uncovered (111) face of CoSi<sub>2</sub> with a terminal silicon–cobalt–silicon trilayer, surface Si atom (bonded to 3 Co and 2 Si, and to N of the adsorbate; 0.1 Å above the adsorbate-free surface's top heavy atom; one of 3 alike) beside intact adsorbed HfCp(NMe2)3, coverage 0.91 per nm²
functional: r²SCAN+rVV10
remark: partly dissociated, with a bond stretched by over 18%
Si-Co bond length (min): 2.26 angstrom
distance from Si to its farthest bonded Co neighbor: 2.28 angstrom
lower end of the Si–Si bond-length range: 2.59 angstrom
longest Si–Si bond: 2.60 angstrom
surface–adsorbate Si–N bond length: 1.87 angstrom